Computed values

WC gives Ag5Sn (space group R32) a theoretical bandgap of 0.00 eV.
HISS predicts that HfTiZnIn (space group P4mm) has a theoretical bandgap of 0.00 eV.
HSE06 gives SrSnN2O8 (space group C2/m) a theoretical bandgap of 4.69 eV.
In experiments on CdSe0.4Te0.6 (alloy), the band gap is 1.32 eV (minimum of gap versus composition). HSE06 gives ordered CdSe0.4Te0.6 (space group R3m) a theoretical bandgap of 1.07 eV.
PBEsol+SOC gives ordered ZrGe0.25Sn0.75 (space group P-43m) a theoretical bandgap of 0.00 eV.
OFR2 gives Ge3C (space group P6_3mc) a theoretical bandgap of 0.00 eV.
HSE06 gives AgBSe2 (space group Cc) (at 2 GPa) a theoretical bandgap of 1.83 eV.
HSE06 predicts that TiMo2 (space group Cmmm) (lattice fixed to that of TiNb2) has a theoretical bandgap of 0.00 eV.
HSE06 predicts that ordered Mg0.5Hg0.5BeTe2 (space group P-42m) has a theoretical bandgap of 1.60 eV.
HSE06 predicts that V2WRh (space group P4/mmm) has a theoretical bandgap of 0.00 eV.
Experimentally, ZnGeAs2 (I-42d) at ambient pressure has a band gap of 1.15 eV. HISS+SOC gives chalcopyrite ZnGeAs2 (space group I-42d) (at 2 GPa) a theoretical bandgap of 1.61 eV.
HSE12 gives WMo2Si6 (space group C222) a theoretical bandgap of 0.60 eV.
HSE06 predicts that InAl4P5 (space group Imm2) has a theoretical bandgap of 2.10 eV.
BEEF-vdW predicts that Ir2In3 (space group P-3m1) has a theoretical bandgap of 0.00 eV.
r2SCAN gives CuInGa4Se8 (space group P-42m) a theoretical bandgap of 0.69 eV.
PBEsol gives GeSi7 (space group P3m1) (-0.5% biaxial strain in the (10-10) plane) a theoretical bandgap of 0.16 eV.